PBEsol+DMFT run on orthorhombic CoGeMn, (001) slab, 10.5-Å-thick slab finished: largest screened d-shell local moment in the paramagnetic phase = 3.308 μ_B, max. instantaneous d moment = 3.510 μ_B
PBEsol+DMFT run on CaCo4La (F-43m), neutral La vacancy, 24 atoms per supercell finished: largest screened d-shell local moment in the paramagnetic phase = 0.915 μ_B, max. instantaneous d moment = 1.628 μ_B
PBEsol+DMFT run on CdF6MnTl2 (Fm-3m) finished: largest screened d-shell local moment in the paramagnetic phase = 4.900 μ_B, max. instantaneous d moment = 4.910 μ_B
PBEsol+DMFT run on LiO6Si2V pyroxene, (001) slab, 4.9-Å-thick slab finished: largest screened d-shell local moment in the paramagnetic phase = 1.966 μ_B, max. instantaneous d moment = 2.151 μ_B
PBEsol+DMFT run on Cl6CoTc (P-31m) finished: largest screened d-shell local moment in the paramagnetic phase = 2.833 μ_B, max. instantaneous d moment = 2.973 μ_B
PBEsol+DMFT run on Co5Ni5Y2 (Pmmm), substitutional Pd on the Ni site (next to 4 Co and 4 Ni), substitution level 1/10 finished: largest screened d-shell local moment in the paramagnetic phase = 0.871 μ_B, max. instantaneous d moment = 1.628 μ_B
PBEsol+DMFT run on post-perovskite magnesium metagermanate (Cmcm), substitutional Mo on the Mg site, substitution level 1/6 finished: largest screened d-shell local moment in the paramagnetic phase = 1.957 μ_B, max. instantaneous d moment = 2.174 μ_B
PBEsol+DMFT run on CoSiZr (Pnma), (001) slab, 17.6-Å-thick slab finished: largest screened d-shell local moment in the paramagnetic phase = 0.274 μ_B, max. instantaneous d moment = 1.419 μ_B, quasiparticle mass enhancement = 1.233
PBEsol+DMFT run on LaMgNi2P2 (P-3m1) finished: largest screened d-shell local moment in the paramagnetic phase = 0.068 μ_B, max. instantaneous d moment = 0.950 μ_B
PBEsol+DMFT run on α-iron disilicide, substitutional Na on the Fe site, x_Na = 5.56% finished: largest screened d-shell local moment in the paramagnetic phase = 0.239 μ_B, max. instantaneous d moment = 1.605 μ_B
PBEsol+DMFT run on NiSiO3 (C2/c), neutral O vacancy (site 1 of 3), 40-atom cell finished: largest screened d-shell local moment in the paramagnetic phase = 1.896 μ_B, max. instantaneous d moment = 1.923 μ_B
PBEsol+DMFT run on Ba2O6SnTi (Fm-3m), neutral Ti interstitial, 40 atoms per supercell finished: largest screened d-shell local moment in the paramagnetic phase = 0.927 μ_B, max. instantaneous d moment = 1.398 μ_B